DFT results

crystal & case & functional & remark & quadrupole coupling C_Q of ¹⁷O [MHz] \\
\hline
InGaZnO₄ in a low-density amorphous state at 4.75 g/cm³ & O atom (bonded to 1 In and 2 Ga; 3.48 Å from the defect) at an O vacancy (charge 0; the missing O was bonded to 1 In and 1 Ga; nearest metals In at 1.6 Å, Ga at 1.6 Å, In at 3.2 Å, Zn at 3.6 Å and Ga at 3.8 Å) & HSE06 on r2SCAN geometries & such values missed their lab check; a learned potential made the glass & 5.79 \\